ωB97M-V//r2SCAN+rVV10 run on Hf(MeCp)2Me(OMe) adsorbed on hydroxylated monoclinic HfO2(-111), with 2.3 terminal OH and 2.3 bridging OH per nm², intact molecule, surface coverage 0.76 nm^-2 (remark: not checked against measurements) finished: energy of adsorption, negative when adsorption is favorable = -1.71 eV